Crystal	Symmetry	Theory	Lowest q = 0 optical phonon frequency ν_opt (minus sign if imaginary) [cm^-1]
Cd₂HgS₂Se	P3m1	PET-OMAD-S (machine-learned potential)	23.40